{"compound": "Ta2NbB6", "space_group": "R-3m", "method": "r2SCAN", "shear modulus [GPa]": 234, "Young's modulus [GPa]": 556}
{"compound": "stillwellite-type BaBAsO5", "method": "r2SCAN", "shear modulus [GPa]": 44, "Young's modulus [GPa]": 113}
{"compound": "β-Cd3TeO6", "method": "r2SCAN", "shear modulus [GPa]": 42, "Young's modulus [GPa]": 114}
{"compound": "In3VO7", "space_group": "R3m", "method": "r2SCAN", "shear modulus [GPa]": 27, "Young's modulus [GPa]": 74}
{"compound": "AlF3", "space_group": "P1", "method": "r2SCAN", "shear modulus [GPa]": 59, "Young's modulus [GPa]": 125}
{"compound": "chalcopyrite MgSnAs2", "method": "r²SCAN+rVV10", "shear modulus [GPa]": 25, "Young's modulus [GPa]": 64}
{"compound": "Co5Ge", "space_group": "P-62m", "method": "r2SCAN", "shear modulus [GPa]": 80, "Young's modulus [GPa]": 212}
{"compound": "KBa3Cu8S8", "space_group": "C2/m", "method": "r2SCAN", "shear modulus [GPa]": 28, "Young's modulus [GPa]": 73}
{"compound": "Ca5Au2Sb", "space_group": "I4/mcm", "method": "r2SCAN", "shear modulus [GPa]": 20, "Young's modulus [GPa]": 50}
{"compound": "K5V2O6(O2)3", "space_group": "P1", "method": "r2SCAN", "shear modulus [GPa]": 12, "Young's modulus [GPa]": 32}
{"compound": "Mg3Ge2O5(OH)4", "space_group": "P31m", "method": "r²SCAN+rVV10", "shear modulus [GPa]": 27, "Young's modulus [GPa]": 72}
{"compound": "B33 TiNi", "space_group": "Cmcm", "experiment": "TiNi (austenite, Pm-3m): Young's modulus = 83 GPa; TiNi (phase not stated): shear modulus = 27 GPa (parent (austenite) phase)", "method": "r2SCAN", "shear modulus [GPa]": 45, "Young's modulus [GPa]": 124}
{"compound": "BaCuAl3Si3O12", "space_group": "P-3", "method": "r2SCAN", "shear modulus [GPa]": 35, "Young's modulus [GPa]": 93}
{"compound": "Mg2VO3", "space_group": "I4/mmm", "method": "r2SCAN", "shear modulus [GPa]": 125, "Young's modulus [GPa]": 303}
{"compound": "Zr16Nb3N19", "space_group": "R-3", "method": "r2SCAN", "shear modulus [GPa]": 155, "Young's modulus [GPa]": 389}
{"compound": "Bi2CuO4", "space_group": "P-1", "method": "r²SCAN+U+rVV10", "shear modulus [GPa]": 31, "Young's modulus [GPa]": 82}
{"compound": "Ta4Ni2Pt3", "space_group": "Cmmm", "method": "r2SCAN", "shear modulus [GPa]": 108, "Young's modulus [GPa]": 286}
{"compound": "Al38VN39", "space_group": "Cm", "method": "r2SCAN", "shear modulus [GPa]": 129, "Young's modulus [GPa]": 320}
{"compound": "Mg2NiIr2Ga", "space_group": "Cmcm", "method": "r2SCAN", "shear modulus [GPa]": 64, "Young's modulus [GPa]": 170}
{"compound": "RuOF2", "space_group": "C2/c", "method": "r2SCAN", "shear modulus [GPa]": 47, "Young's modulus [GPa]": 103}
{"compound": "Bi2Se", "space_group": "P-3m1", "method": "r²SCAN+rVV10", "shear modulus [GPa]": 19, "Young's modulus [GPa]": 50}
{"compound": "PrPdTl", "space_group": "P-62m", "method": "r2SCAN", "shear modulus [GPa]": 28, "Young's modulus [GPa]": 76}
{"compound": "Ra4BaO5", "space_group": "I4/m", "method": "r²SCAN+rVV10", "shear modulus [GPa]": 34, "Young's modulus [GPa]": 88}
{"compound": "orthorhombic-I ZrO2", "space_group": "Pbca", "experiment": "ZrO2 (monoclinic, P21/c): shear modulus = 96.3 GPa (polycrystal, 298 K); ZrO2 (phase not stated): Young's modulus = 190 GPa (298 K)", "method": "r2SCAN", "shear modulus [GPa]": 95, "Young's modulus [GPa]": 247}
{"compound": "BaCaPd4Si4", "space_group": "Pmma", "method": "r2SCAN", "shear modulus [GPa]": 37, "Young's modulus [GPa]": 97}
{"compound": "Y2Th3Sn3", "space_group": "P6_3/mcm", "method": "r2SCAN", "shear modulus [GPa]": 37, "Young's modulus [GPa]": 94}
{"compound": "Ba3AlTe4Br", "space_group": "I4/mcm", "method": "r²SCAN+rVV10", "shear modulus [GPa]": 20, "Young's modulus [GPa]": 50}
{"compound": "Ca7Sc2O10", "space_group": "C2/m", "method": "r2SCAN", "shear modulus [GPa]": 77, "Young's modulus [GPa]": 189}
{"compound": "Sc12Co4IrSn", "space_group": "Immm", "method": "r2SCAN", "shear modulus [GPa]": 44, "Young's modulus [GPa]": 111}
{"compound": "CaCuSb", "space_group": "P6_3/mmc", "method": "r2SCAN", "shear modulus [GPa]": 39, "Young's modulus [GPa]": 96}
{"compound": "Sc2Hf14Ga5C10Br", "space_group": "P-6m2", "method": "r2SCAN", "shear modulus [GPa]": 114, "Young's modulus [GPa]": 275}
{"compound": "La2Ni2O5", "space_group": "C2/c", "method": "r²SCAN+U", "shear modulus [GPa]": 41, "Young's modulus [GPa]": 112}